CdSb2 (space group P-3m1) / BEEF-vdW / DOS near EF (about ±0.4 eV) 0.453 states/eV per atom
FeCo2Ni2 (space group P-1, no. 2) / PBEsol / calculated electronic band gap 0.00 eV
Sc4RuCu2Ga (space group R-3m), Sn substituting for Ga, 1 in 4 / PBEsol / DOS near EF (about ±0.4 eV) 0.611 states/eV per atom
Au8Al3 (space group R-3c, no. 167), point defect Ge_Al (site 3 of 3), 1 in 12 / r2SCAN / substitution energy E_sub 1.67 eV
Si2Se (space group P2_1/m, no. 11) / r2SCAN+rVV10 / mean atomic volume 22.8 Å^3/atom
ZrFe3B2 (space group P6/mmm, no. 191), point defect Cu_Fe, 1 in 18 / SOGGA / DOS near EF (about ±0.4 eV) 0.816 states/eV per atom / spin polarization P close to the Fermi level -37.78 % / M_tot per cell 13.2 Bohr magnetons / largest local magnetic moment (spin contribution) 1.127 Bohr magnetons
Mn3Co4Si (space group I4/mmm, no. 139), point defect Ge_Si, 1 in 4 / r2SCAN+rVV10 / DOS near EF (about ±0.4 eV) 0.557 states/eV per atom / spin polarization P close to the Fermi level 68.42 % / M_tot per cell 52 Bohr magnetons / largest local magnetic moment (spin contribution) 3.204 Bohr magnetons
TiAl3-type VPt3 / r2SCAN+rVV10 / DOS near EF (about ±0.4 eV) 0.848 states/eV per atom / spin polarization P close to the Fermi level 35.84 % / largest local magnetic moment (spin contribution) 1.296 Bohr magnetons; vs expt.: VPt3 (phase not stated): ordered moment = 1 μB (for V, 1.7 K, atomically ordered)
TiNb2WAl12 (space group Cmm2, no. 35), point defect Ti_Al (q = 0) (next to 8 Al, 2 Ti and 2 W), 48-atom cell, from the pure elements / HSE06 (remark: doubtful: it includes the strain energy of another functional's geometry) / E_form 0.68 eV
Sc6CuTe2 (space group P-62m), neutral Cu-on-Te antisite, 27-atom cell, from the pure elements / AM05 (remark: doubtful: it includes the strain energy of another functional's geometry) / E_form 3.15 eV
1T-VSe2, point defect Sc_V, 1 in 9 / SevenNet-0 (machine-learned potential) (remark: doubtful: it includes the strain energy of another functional's geometry) / substitution energy E_sub -1.65 eV
ScGe3(001) surface (space group Cmcm, no. 63), 9.5 Å film / LDA / work function 4.32 eV
BaVNiP2(100) surface (space group I-4m2, no. 119), 3.9 Å film / r2SCAN / calculated electronic band gap 0.24 eV
Mg3Zn8Al (space group R3m, no. 160), point defect Ge_Al, 1 in 4 / r2SCAN+SOC (remark: doubtful) / DOS near EF (about ±0.4 eV) 0.247 states/eV per atom
CsMnCl3 (space group R3m, no. 160) / PBEsol / largest local magnetic moment (spin contribution) 4.364 Bohr magnetons
Na2PdZnO4 (space group P2/m, no. 10) / PBEsol (remark: doubtful: the gap is so narrow that the bands may be inverted) / CBM effective mass 0.60 mₑ